{"compound": "H₂ on F-precovered Ir(111) (7.8 F/nm²)", "system": "1.03 nm² cell", "method": "rev-vdW-DF2", "remark": "an adsorbed state may be short-lived", "net Bader charge on the adsorbate [e]": 0.18, "work function change on adsorption [eV]": -0.14, "highest harmonic wavenumber of the adsorbate [cm-1]": 2457}
{"compound": "SiClF adsorbed on the Ni/Si-terminated NiSi(111) surface", "method": "rev-vdW-DF2", "remark": "some starts fell apart, so it may be short-lived", "net Bader charge on the adsorbate [e]": -0.14, "work function change on adsorption (one adsorbate per 1.16 nm²) [eV]": 0.32, "highest harmonic wavenumber of the adsorbate [cm-1]": 825}
{"compound": "bare a-HfO₂", "system": "reaction Hf* + 2 BF3(g) → [2 B in Hf's place, with 2 F adsorbed]* + HfF4(g) at a top Hf atom (originally bonded to 5 O), 1.19 nm² cell", "method": "r²SCAN+rVV10", "remark": "not checked against measurements; one patch of a glass that a learned potential made", "reaction energy of the conversion [eV]": -2.46}
{"compound": "oxygen vacancy near the GeO₂/Ge(001) interface", "system": "5.1 Å into the amorphous GeO2 from interface 2, total charge 0, reaction: Ge-Ge + H2 → Ge-H + H-Ge", "method": "r²SCAN+rVV10 + transition-state theory with a kT/h prefactor", "remark": "one path at one site in one model; may include a change elsewhere in the stack; not checked against measurements", "log10 of the zero-point-corrected forward rate per second (at 125 °C)": -7.0, "log10 of the zero-point-corrected forward rate per second (at 400 °C)": 1.4, "log10 of the zero-point-corrected reverse rate per second (at 125 °C)": -16.8, "log10 of the zero-point-corrected reverse rate per second (at 400 °C)": -4.5}
{"compound": "amorphous InGaZnO_x (In/Ga/Zn molar ratio 3/2/1)", "system": "O atom (neighbours Ga at 1.87 Å (which has 3 O), Zn at 1.91 Å (4 O), Zn at 1.98 Å (4 O), In at 2.44 Å (6 O); 3.86 Å from the defect) at an O vacancy (charge +1; the missing O was bonded to 1 In and 2 Ga; nearest metals In at 2.1 Å, Ga at 2.2 Å, Ga at 2.4 Å, Ga at 3.2 Å and In at 3.8 Å)", "method": "LAK on r²SCAN geometries", "remark": "not checked against measurements; a learned potential made the glass; this form is never the stable one in HSE06", "isotropic ¹⁷O hyperfine coupling [MHz]": -40.7, "principal ¹⁷O hyperfine value (smallest in size) [MHz]": -31.5, "principal ¹⁷O hyperfine value (middle in size) [MHz]": -31.9, "principal ¹⁷O hyperfine value (largest in size) [MHz]": -58.7}
{"compound": "clean Ru(0001)", "system": "reaction MoCl4* → MoCl3* + Cl* (further dissociation; following MoCl5 → MoCl4* + Cl*; the grafted Mo is bonded to one Ru of the surface), 1.01 nm² cell", "method": "RPBE//r²SCAN+rVV10", "remark": "not checked against measurements; other bonds change too", "reverse barrier [eV]": 0.67}
{"compound": "amorphous Al₂O₃ with a surface OH density of 7.2 nm⁻²", "system": "S atom (bonded to H and C, and to Al of the surface) of intact adsorbed MeSH, coverage 0.90 per nm²", "method": "HSE06 ΔSCF on r²SCAN+rVV10 geometries", "remark": "not checked against measurements; one small patch, and a learned potential made the glass; the surface is metastable, as it has a lower form", "core-level S 2p3/2 binding-energy shift (relative to S bonded to H and C in gaseous MeSH) [eV]": 0.20}
{"compound": "ZnGaInO₄", "space_group": "#10", "system": "Sb atom occupying a Ga lattice site (Sb_Ga), with its cations ordered, net spin 0 μB at charge +2 and 1 μB at charge +1", "method": "DFT-r2SCAN", "remark": "one charge is never the lowest (negative U)", "mass-weighted displacement ΔQ between the charge states (+2/+1) [amu^½ Å]": 3.17, "largest displacement of an atom between the charge states (+2/+1) [Å]": 0.20}